Computed values

Calculations on a substitutional Ga impurity at the B site (Ga_B) in calcium iridium nickel boride (Ca₃IrNi₆B₂) [C2/m, #12] (1/6 substitution) with HSE06 hybrid DFT yield a DOS near EF (about ±0.4 eV) of 0.358 states/eV per atom.
Calculations on In substituting for Si in PtPdSi [P4/nmm] (1 in 8) with r2SCAN meta-GGA yield a DOS near EF (about ±0.4 eV) of 0.148 states/eV per atom.
Calculations on scandium telluride (Sc₆Te₅) [C2/m, #12] with GGA-PBEsol yield a DOS near EF (about ±0.4 eV) of 0.905 states/eV per atom and a maximum zone-centre phonon frequency ω_max of the modelled cell of 233.2 cm^-1.
Calculations on the (11-20) surface plane of Mg-Ga compound MgGa [P-6m2, #187] (4.7 Å thick layer) with r2SCAN meta-GGA yield a DOS near EF (about ±0.2 eV) of 0.369 states/eV per atom.
With DFT-LDA, we obtain for the (010) surface of Sr6N2OF3 [C2/m] (11.1 Å film) a calculated band gap Eg of 0.00 eV.
Calculations on the (100) surface of TaAu5 [C2/m] (6.0 Å film) with MACE-MPA-0 (machine-learned potential) yield a surface energy σ of 0.79 J/m2.
Calculations on Ga4Al2P3As3 [P-4m2] with GGA-PBEsol yield a formation enthalpy of -0.40 eV per atom.
With GGA-PBEsol, we obtain for the (11-20) surface of ZrNiCuAl [P-6m2] (6.2 Å film) a surface energy σ of 2.10 J/m2.
Calculations on a neutral missing Ga atom (V_Ga) in titanium gallium oxide (Ti₆Ga₂O) [Fm-3m, #225] (36 atoms per supercell) with r2SCAN+D3(BJ) (remark: doubtful: the moment doesn't fit the electron count, so bands are partly filled on this k-mesh) yield a net spin magnetisation per cell of 3.656 μ_B and a largest atomic spin magnetic moment of 0.175 μ_B.
Calculations on a neutral missing La atom (V_La) (next to 4 La and 12 Rh) in Sr-La-Rh compound SrLa₃Rh₈ [R3m, #160] (36-atom supercell, referenced to the pure elements) with BEEF-vdW (remark: doubtful: it includes the strain energy of another functional's geometry) yield a defect formation energy of 2.70 eV.
Calculations on Ge substituting for P in Li5PS [P4/mmm] (1 in 8) with r2SCAN meta-GGA yield a calculated energy gap between occupied and unoccupied states of 0.000 eV.
With MACE-MPA-0 (machine-learned potential), we obtain for actinium copper oxide (Ac₂Cu₂O₅) [C2/m, #12] a softest optical mode frequency at q = 0 (negative if unstable) of 68.16 cm^-1.
With PET-OMat-S (machine-learned potential), we obtain for ordered ZrTa₀.₅Nb₀.₅Ni₂Ge₄ [I4mm, #107] a cell volume per atom of 15.7 Å³/atom.
With HSE06+D3(BJ), we obtain for tantalum niobium tungsten sulfide (TaNb₂WS₈) [Pmm2, #25] a DOS near EF (about ±0.4 eV) of 0.386 states/eV per atom.
With GGA-PBEsol, we obtain for Y₃NiLiCuAl₃ [P-62c, #190] a theoretical density of 4.674 g/cm3, a mean NN distance of 2.696 Å, a unit-cell parameter a of 6.949 Å, a cell parameter along the c axis of 8.102 Å, a mean bond length at the Cu site for 9-fold coordination of 2.859 Å and a mean bond length at the Li site for 9-fold coordination of 2.879 Å.
Calculations on Ga2GeSe [I-42d] with r2SCAN meta-GGA yield an electron effective mass m* of 0.05 m₀.